Formula	Space group	System	Method	Remark	Substitution energy [eV]
Ga3AlN4	P3m1	C substituting for N (site 3 of 4), 1 in 16	PBE+D3(BJ)	doubtful: it includes the strain energy of another functional's geometry	4.5
strontium lanthanum gallate	I4mm, #107	Si_{Ga}, 1 of 5 replaced	SevenNet-0 (machine-learned potential)	-	-1.7
Cs₅RbCl₆	P3̄m1, #164	O_{Cl} (site 3 of 3), 1 of 18 replaced	PBEsol	-	3.2
monoclinic zirconium oxide	-	H_{O} (3-fold site), 1 of 16 replaced	SevenNet-l3i5 (machine-learned potential)	-	5.0
GdCo₃B₂	P6/mmm, #191	C_{B}, 1 of 12 replaced	LDA	-	0.9
InAlSb2	P-4m2	Ni substituting for Al, under -2.25% of biaxial strain in the (001) plane, 1 in 8	PBEsol	-	0.9
ordered In₀.₅AlGa₀.₅O₃	R3, #146	Ge_{In}, 1 of 4 replaced	MACE-MPA-0 (machine-learned potential)	-	0.6
ordered Sn₀.₀₆₂₅Ge₀.₈₁₂₅Si₀.₁₂₅	P3m1, #156	P_{Ge} (site 8 of 13), 1 of 39 replaced	r²SCAN	doubtful: it includes the strain energy of another functional's geometry	0.0
MgCd3ZnTe5	Cm	Bi substituting for Te (next to 1 Cd and 3 Mg), 1 in 15	PBEsol	-	2.4
1T-platinum(IV) selenide	-	Sb_{Se}, 1 of 18 replaced	PBE+D3(BJ)	-	-0.1
ordered Hf₀.₂₅Ti₀.₇₅O₂	C222, #21	Nb_{Ti} (site 1 of 2), 1 of 9 replaced	r²SCAN	doubtful: it includes the strain energy of another functional's geometry	1.6
ordered Ge₀.₃Si₀.₇	Cm, #8	As_{Si} (site 6 of 7), 1 of 21 replaced	MS2	doubtful: it includes the strain energy of another functional's geometry	0.7
ordered Ga₀.₅Al₀.₅As₀.₅Sb₀.₅	R3m, #160	Ge_{As}, +2% biaxial strain in the (0001) plane (indexed on the ordered cell), 1 in 7	PET-OMat-S (machine-learned potential)	-	1.0
LiH	Fm-3m	Mg substituting for Li, 1 in 27	PET-OMAD-S (machine-learned potential)	-	0.6
argentous oxide	P4₂/nnm, #134	Mg_{Ag}, biaxial ε∥ = -0.8% on (001), doping level 1/16	PBEsol	-	-2.9
PdSeS	P2₁/c, #14	As_{S}, 1 of 8 replaced	PBE	doubtful: it includes the strain energy of another functional's geometry	0.0